DFT (r2SCAN) run on PtCoO2 (space group R-3m), -1.5% uniaxial strain along [11-20] (remark: doubtful) finished: energy relative to the unstrained cell = 2.296 meV/atom
PET-OMAD-S (machine-learned potential) run on A15 Cr3Ge, uniaxial strain ε = -3% along [110] finished: energy relative to the unstrained cell = 11.39 meV/atom, uniaxial stress, positive in tension = -10.74 GPa